DFT results

## α-cristobalite SiO₂(101) surface with a single-silanol density of 4.9 nm⁻², reaction O-Cu(dmap)* + H2O → O-Cu(OH)* + Hdmap (co-reactant's ligand exchange; following O-H* + Cu(dmap)2 → O-Cu(dmap)* + Hdmap; the grafted Cu is bonded to one O and one OH of the surface; dmap = 1-dimethylamino-2-propoxo), 1.63 nm² cell
r2SCAN+rVV10 results
remark: the reference surface relaxed to a lower form
zero-point vibrational contribution to the activation energy out of the adsorbed precursor state: -0.07 eV
ΔZPE of the transition state relative to the separated reactants: 0.05 eV
zero-point correction to E_ads before reaction: 0.13 eV
ZPE(separated products) − ZPE(separated reactants): 0.05 eV